Computed values

- O vacancy near the o-HfO₂(100)/a-SiO₂ interface, 5.0 Å into the amorphous SiO2 from interface 1, total charge +1, reaction: Si-H-Si → Si-Si + H on a nearby anion: r2SCAN + harmonic transition-state theory (remark: one path at one site in one model; may include a change elsewhere in the stack; the end differs between HSE06 and r2SCAN; only H's modes are counted; no tunnelling; not checked against measurements) kinetic isotope effect on the reverse rate, hydrogen over deuterium (at 125 °C) 3.9, kinetic isotope effect on the reverse rate, hydrogen over deuterium (at 400 °C) 2.4
- MgZn₃Se₄ (P4̄3m), silicon-for-selenium substitution (Si(Se)), ordered alloy, chemical potentials referenced to the elemental phases: rev-vdW-DF2 with HSE06 band edges (remark: not checked against measurements) formation energy with Fermi level in mid gap 4.14 eV, most stable charge with Fermi level in mid gap 0.00 e
- amorphous Ga2O3, Ga atom (bonded to 4 O; 3.48 Å from the defect) at an O vacancy holding two H (charge +2; as one H on metal and a hydroxyl; the missing O was bonded to 3 Ga; nearest metals Ga at 1.8 Å, Ga at 1.9 Å, Ga at 2.3 Å, Ga at 3.0 Å and Ga at 3.7 Å): DFT (r2SCAN) (remark: not checked against measurements; a learned potential made the glass; without the cell's charged background, about 0.2 eV higher per unit of positive charge; with the core hole its sign may differ) initial-state Ga 1s binding-energy shift (relative to its element's mean in the defect-free film) 0.35 eV, initial-state Ga 1s binding-energy shift (relative to the same atom without the defect) 0.14 eV
- thermal ALD of ZrSi2 on Si-terminated ZrSi2(021) (axes c < a < b) from ZrCp2Cl2, then SiCl4, then H2, doses: 10 Pa for 2 s then 100 Pa for 10 s then 100 Pa for 10 s, with 5 s purges: a mean-field microkinetic model on rev-vdW-DF2 (worse than guessing on published processes) (remark: this model missed its lab check; the model has no sink for the precursor's carbon, so any that stays limits growth; no growth of ZrSi2, with solid C favoured; that may be false, as this functional puts deposition too far uphill) net Si growth per cycle (200 °C) 0.00 atoms/nm², net Zr growth per cycle (200 °C) 0.00 atoms/nm², net Si growth per cycle (300 °C) 0.0052 atoms/nm², net Zr growth per cycle (300 °C) 0.00 atoms/nm²
- GaN, arsenic-for-nitrogen substitution neighboring a beryllium-for-gallium substitution (As(N)–Be(Ga)), charge -1, atom: As with 1 Be at 2.12 Å and 3 Ga at 2.26 Å, part of the defect: HSE06 ΔSCF on r2SCAN geometries (remark: such values missed their lab check) core-level As 3d binding-energy shift (relative to As on Ga's site at charge +2) -5.98 eV
- unmodified HfO₂(001) in the monoclinic phase, ordered monolayer of the alcohol C10H5F17O (R-OH → RO* + H*, R = 1H,1H,2H,2H-perfluorodecyl, H* on a surface anion), 3.79 molecules/nm², 1 per cell: BEEF-vdW on rev-vdW-DF2 geometries (remark: this kind of calculation missed its lab check; such changes were mostly too negative; the surface may rebuild to a lower form) change in work function on coating (the step in the vacuum level, with no band bending) 0.60 eV
- α-cristobalite SiO2(101) with 4.9 single silanols per nm², reaction O-Ni(iPr-amd)* + N2H4 → O-Ni(NHNH2)* + HiPr-amd (co-reactant's ligand exchange; following O-H* + Ni(iPr-amd)2 → O-Ni(iPr-amd)* + HiPr-amd; the grafted Ni is bonded to one O and one OH of the surface; iPr-amd = N,N'-diisopropylacetamidinato), 1.63 nm² cell: transition-state theory on HSE06-D3(BJ)//r2SCAN+rVV10 (remark: r2SCAN+rVV10 missed its lab check on barriers; a higher saddle may lie on the way; a spin crossing wasn't calculated; the products lie above the transition state; the reference surface isn't in its lowest form; the reference surface relaxed to a lower form; the surface rearranged as it relaxed) log10 of the rate of crossing the barrier in s⁻¹ (from the gas at 1 Torr, per free site, 100 °C) 1.6, log10 of the rate of crossing the barrier in s⁻¹ (from the gas at 1 Torr, per free site, 200 °C) 1.4, log10 of the rate of crossing the barrier in s⁻¹ (from the gas at 1 Torr, per free site, 300 °C) 1.4, log10 of the rate of crossing the barrier in s⁻¹ (from the gas at 1 Torr, per free site, 400 °C) 1.3, log10 of the rate constant of crossing the barrier in s⁻¹ (from the adsorbed state, 100 °C) 1.8, log10 of the rate constant of crossing the barrier in s⁻¹ (from the adsorbed state, 200 °C) 4.1
- polar orthorhombic (Pca21) HfO2 with Si on 6.25% of the cation sites and Ti on 6.25% of the cation sites, stress-free, one quasi-random Hf28Si2Ti2O64 cell, uniform polarization reversal with the polar and spacer layers swapping roles: HSE06 on r2SCAN+rVV10 geometries (remark: not checked against measurements; the polar phase is strongly distorted; may be too low, as this method's own top may lie elsewhere) switching barrier 1.7 meV per formula unit
- a-InGaZnO (In:Ga:Zn = 1:4:1), O atom (neighbours Ga at 1.87 Å (which has 4 O), Ga at 1.94 Å (4 O), Ga at 2.07 Å (5 O), In at 2.43 Å (6 O); 3.42 Å from the defect) at an O vacancy holding one H (charge +1; as H on metal; the missing O was bonded to 1 In, 1 Ga and 2 Zn; nearest metals Zn at 1.9 Å, Zn at 1.9 Å, In at 2.2 Å, Ga at 2.5 Å and Ga at 3.6 Å): LAK on r2SCAN geometries (remark: such values missed their lab check; a learned potential made the glass) quadrupole coupling C_Q of ¹⁷O 2.28 MHz, field-gradient asymmetry η 0.70
- a-InGaZnO (In:Ga:Zn = 10:1:1), O atom (bonded to 3 In; 3.06 Å from the defect) at interstitial H (charge -1; as a hydroxyl; nearest metals In at 2.7 Å, In at 2.8 Å, In at 2.8 Å, In at 3.0 Å and In at 3.0 Å): LAK on r2SCAN geometries (remark: such values missed their lab check; a learned potential made the glass; metals trap two of the electrons, and in HSE06 such forms are almost never as stable as charge +1; includes a lasting rearrangement of the glass) quadrupole coupling C_Q of ¹⁷O 4.40 MHz
- NH₂/NH-terminated β-Si₃N₄(0001) with 6.0 NH₂ nm⁻² and 6.0 NH nm⁻², C atom (in C6H14O3V; bonded to 3 H and C; one of 4 alike) of the adsorbed product of the step N-H* + VO(OiPr)3 → N-VO(OiPr)2* + iPrOH, adsorbate coverage of 0.67 per nm²: PBEsol ΔSCF on r2SCAN+rVV10 geometries (remark: not checked against measurements; the product may have lower forms) core-level C 1s binding-energy shift (relative to C bonded to 3 H and C in gaseous VO(OiPr)3) -1.10 eV
- reaction 1/2 [RhCl(CO)2]2(g) + 1/4 N2H4(g) → Rh(s) + 2 CO(g) + 1/4 N2(g) + HCl(g): optB88-vdW//rev-vdW-DF2 (remark: this method missed its lab check, putting depositions too far uphill) reaction free energy with each gas at 1 bar (200 °C) -0.28 eV